First-principles data

Compound & Case & Theory & Remark & Maximum recoil energy E_r,max of F slab atoms [eV] \\
\hline
amorphous Al₂O₃ with fluorine, reconstructed & one impact of a neutral 5 eV H atom, incident at 0° to the surface normal, trajectory 1.32 Å from F (height 0.7 Å above the top) and 1.45 Å from Al (depth 0.5 Å below the top), 0 K slab & r2SCAN molecular dynamics & one trajectory, not a mean; a learned potential made the glass & 0.04 \\